Computed values

- amorphous Si3N4 with 4.3 F and 4.3 NH per nm², etch step (*N)3SiF + COF2(g) → (*N)2SiF2 + *N(COF) (COF2 breaking the Si-N back bond), at the Si that starts bonded to F at 1.58, N at 1.73, N at 1.77 and N at 1.80 Å, whose 1.77 Å bond breaks, 1.16 nm² cell: r2SCAN+rVV10 (remark: its edge-sharing tetrahedra may be unusually reactive; one patch of a glass that a learned potential made; one site of one small amorphous model; the surface is metastable, as it has a lower form) ΔE_ZPE for forming the product from the separated reactants 0.06 eV
- clean, stepped (001) surface of silicon (2×1, SB steps, rebonded edge), reaction C2H4(g) → C2H4* (addition to dangling bonds; one C atom bonds to each site) at two neighbouring rebonded atoms at a step's foot (bare Si and bare Si), 4.73 nm² cell: r2SCAN+rVV10 (remark: a structure isn't fully relaxed; the steps were kept buckled, though a level form with spins is lower in some methods) difference in zero-point energy between the product and the separated reactants (product minus reactants) 0.11 eV
- α-cristobalite SiO2(101) with single silanols (one OH per surface Si) at 4.9 per nm², reaction O-Hf(NEtMe)3* → O-HfH(NEtMe)2* + MeN=CHMe (β-hydride elimination; following O-H* + Hf(NEtMe)4 → O-Hf(NEtMe)3* + HNEtMe; the grafted Hf is bonded to one O and one OH of the surface), 1.63 nm² cell: r2SCAN+rVV10 zero-point vibrational contribution to the energy of reaction to the separated products -0.20 eV
- Si0.5Ge0.5(100)-(2×1), with one Cl on each dimer atom, etch step H(g) → H (on its neighbour Si), with the surface's Ge-Si parted (the first reaction of H• near the Ge-Si dimer bond of (*Si)2(*SiCl)GeCl), at a site where one Si atom starts bonded to Cl at 2.04, Ge at 2.38, Ge at 2.39, Ge at 2.46 Å, 1.22 nm² cell: r2SCAN+rVV10 (remark: its electronic state is in doubt; one random arrangement of the alloy) reaction ZPE change, ΔZPE_rxn (product minus separated reactants) 0.21 eV